Al(C2H5)Cl(ads) → Al(C2H5)(ads) + Cl(ads) on Al-terminated Ni2Al3(10-11)
functional: harmonic transition-state theory on rev-vdW-DF2
remark: this method missed its lab check on barriers
decadic logarithm of the forward rate coefficient in s⁻¹ at 200 °C: 11.9
decadic logarithm of the forward rate coefficient in s⁻¹ at 300 °C: 11.9
decadic logarithm of the forward rate coefficient in s⁻¹ at 400 °C: 12.0
300 °C reverse rate constant per site at unit coverages, log10(k/s⁻¹): 8.0

gas-phase protolysis WH2Cp2 + CH3SH → WH2(CH3S)Cp + CpH
functional: transition-state theory with Eckart tunneling on ωB97M-V//ωB97X-D3(BJ)
remark: this method missed its lab check on rates; part of the path wasn't followed, so the barrier may be higher
log10 of the fraction of collisions leading to reaction at 100 °C (high-pressure limit): -26.7
log10 of the fraction of collisions leading to reaction at 200 °C (high-pressure limit): -22.2
log10 of the fraction of collisions leading to reaction at 300 °C (high-pressure limit): -19.2
log10 of the fraction of collisions leading to reaction at 400 °C (high-pressure limit): -17.1

cubic gallium monoarsenide, iridium substituting for gallium, charge +1, spin 1/2, about C3v symmetry, nucleus: As with 1 Ir at 2.40 Å and 3 Ga at 2.48 Å, 2.4 Å from the atom with the most spin
functional: HSE06
remark: sensitive to the k-mesh
net spin within the atom's Voronoi cell: 0.160 electrons
s-orbital spin population in the atom's PAW sphere: 0.009 electrons
p contribution to the site's PAW-sphere spin magnetisation: 0.071 electrons

C(100)-(2×1):F diamond, singly F-terminated dimer atoms, etch step H(g) → H (on its neighbour C), with the surface's C-C parted (the first reaction of H• near the C-C back bond of (*C)2(*CF)CF), 1.01 nm² surface cell
functional: transition-state theory on ωB97M-V//r²SCAN+rVV10
remark: r2SCAN+rVV10 missed its lab check on barriers; a higher saddle may lie on the way; another bond may react more easily; semilocal DFT tends to lower or remove radicals' barriers
base-10 logarithm of the forward rate per unoccupied site in s⁻¹, from the gas at 1 Torr, 25 °C: -26.4
base-10 logarithm of the forward rate per unoccupied site in s⁻¹, from the gas at 1 Torr, 250 °C: -13.1
base-10 logarithm of the forward rate per unoccupied site in s⁻¹, from the gas at 1 Torr, 600 °C: -6.0

polar Pca2₁ phase of HfO2 with 6.25 cat.% La and compensating vacancies on 1.56% of O sites, the La filling adjacent cation planes perpendicular to b in turn, Hf30La2O63 cell relaxed to zero stress, spatially uniform P reversal passing through the tetragonal configuration
functional: r²SCAN+rVV10
remark: not checked against measurements; the tetragonal structure is distorted
ferroelectric switching barrier: 75.1 meV per formula unit
E_reversed − E_initial (dopants fixed in place): 28.5 meV per formula unit
switched charge density along c divided by two (Ps): 48.3 μC/cm2

Ti (titanium) (P63/mmc), Pb substituting for Ti at the I2 intrinsic stacking fault on (0001)
functional: r2SCAN
remark: this method probably overstates the magnetism
nearest-neighbour distance of Pb at the site closest to the fault plane: 2.961 Å
dNN(Pb) far from the fault: 2.944 Å
relaxation volume at a bulk-like site far from the fault plane: 5.9 Å³

reaction Ru(cymene)(chd)* → Ru(cyclo[CH2CHCHCHCHCH])(cymene)* + H* on Ru(10-15) precovered with 5.9 CO per nm², 1.69 nm² cell, chd: 1,3-cyclohexadiene, cymene: p-cymene
functional: optB88-vdW//rev-vdW-DF2
remark: the same calculation in rev-vdW-DF2 missed its lab check on clean surfaces' barriers; an adsorbate's ring lies on the surface, and has nearly left its metal; the barrier may be too high, as the path starts above the reactants' lowest state
energy barrier for the surface reaction from the adsorbed initial state: 0.65 eV

interstitial H in amorphous Sn-Zn oxide (Sn:Zn = 1:1), 155-atom sample no. 6
functional: r2SCAN
remark: a learned potential made the glass; not checked against measurements; the RPA puts such levels lower in energy
level depth EC − ε(+1/-1) with each charge at its own most stable site (charge -1 limited to the hydride form): -1.27 eV

bare MgO(100), C atom (bonded to 2 C and F, and to Mg of the surface) of intact adsorbed hexafluorobutadiene, coverage 0.71 per nm²
functional: PBEsol ΔSCF on r²SCAN+rVV10 geometries
remark: not checked against measurements; at best metastable, as a reacted form is lower
ΔEB(C 1s) relative to C(2 C, F) in gaseous C4F6: -3.84 eV

Ge(100)-(2×1), with one SH and one H on each dimer, and every SH on the same side of the row, etch step (*Ge)2(*GeH)Ge(SH) + HF(g) + H2O(g) → (*Ge)2(*GeH)GeF + H2O(g) + H2S(g) (HF replacing SH, with H2O as the proton's relay), at a site where one Ge atom starts bonded to S at 2.26, Ge at 2.45, Ge at 2.46, Ge at 2.50 Å, 1.28 nm² cell
functional: transition-state theory on RPBE//r²SCAN+rVV10
remark: r2SCAN+rVV10 missed its lab check on barriers
log10 of the unimolecular rate constant in s⁻¹ at 25 °C, adsorbed state to transition state: -7.0
log10 of the unimolecular rate constant in s⁻¹ at 250 °C, adsorbed state to transition state: 0.9

SiH4* + Cl* → SiH3* + HCl* on Rh(211) (5.6 Cl/nm² precoverage), surface cell area 1.07 nm²
functional: RPBE//rev-vdW-DF2
remark: not checked against measurements; an adsorbed state may be short-lived; only a state on top of the layer, and a chemisorbed one may have been missed; it may split as it lands
reaction energy with each species adsorbed separately: -1.12 eV

ferroelectric Pca2_1 ZrO2(001) film sandwiched between O-terminated IrO2(100) electrodes under short-circuit conditions, 8 cation planes thick, rutile IrO2 strained to fit the film, single domain, polarization counted from cubic fluorite, polarized from bottom to top, with one O moved from the film's outermost layer into the electrode at the bottom interface, one per 80 Å², neutral cell
functional: r²SCAN+rVV10
remark: this method missed its lab check; an electrode reconstructed; the film didn't stay uniform, so its phase and any polarization are only the starting ones
energy to transfer that O atom into the electrode: 5.84 eV